DFT results

low-density a-InGaZnO4 model with ρ = 4.75 g·cm⁻³, O atom (bonded to 3 In; 3.75 Å from the defect) at interstitial H (charge -1; as a hydroxyl; nearest metals Zn at 2.4 Å, In at 2.7 Å, In at 2.8 Å, Zn at 2.9 Å and In at 2.9 Å) by LAK on r2SCAN geometries (remark: such values missed their lab check; a learned potential made the glass; metals trap two of the electrons, and in HSE06 such forms are almost never as stable as charge +1; includes a lasting rearrangement of the glass) => ¹⁷O quadrupole coupling constant (C_Q) 4.54 MHz